Calculated properties

HSE06 predicts that GaSbTa2O8 (P2, no. 3) has a V/N of 12.0 Å³ per atom.
MS0 predicts that InGa5P4As2 (P3m1, no. 156) has a V/N of 22.2 Å³ per atom.
PET-MAD-S 1.6+D3(BJ) (machine-learned potential) gives Ba2SeH2 (P-3m1, no. 164) (at 8 GPa) a V/N of 22.5 Å³ per atom.
MACE-MPA-0 (machine-learned potential) predicts that PdIn2 (I4/mcm) (-0.8% biaxial strain in the (100) plane) has a V/N of 21.0 Å³ per atom.